{"formula": "PtRh2DyB", "sg": "P4/mmm", "xc": "HSE06 hybrid DFT", "volume per atom [Å³/atom]": 14.8}